Within PBEsol, CuCrO2 (copper(I) chromite) (space group C2/m) (-0.5% (001) biaxial strain) is found to have a lattice parameter a of 4.906 angstrom, a cell length b of 2.944 angstrom, a c lattice constant of 5.976 angstrom, a crystal density of 5.876 g cm⁻³, an average nearest-neighbor distance of 1.873 angstrom and a shortest Cu–neighbor distance in the first coordination shell of 1.841 angstrom.
ordered Ni2Ge0.5Si0.5 (space group C2/m) was studied in PBE, where its lattice parameter a equals 12.19 angstrom, its cell length b equals 3.972 angstrom, its c lattice constant equals 6.881 angstrom, its crystal density equals 8.077 g cm⁻³, its average nearest-neighbor distance equals 2.359 angstrom and its conventional unit cell angle β equals 124.1 deg.